Simulation summary

At the PBEsol level, Hg₂Ba₄AsP₃ (space group P1, #1) (Cm order with 31% unlike pairs) (remark: doubtful: it relaxed to a cell whose proportions differ from the given one's by over 8%) shows an energy relative to the Cm order with 44% unlike pairs of 7.932 meV/atom.
At the PET-OMat-S (machine-learned potential) level, Ni₅CuAg₂Ru₄ (space group Cm, #8) (Cm order with 22% unlike pairs) shows an energy relative to the Cm order with 44% unlike pairs of -6.311 meV/atom.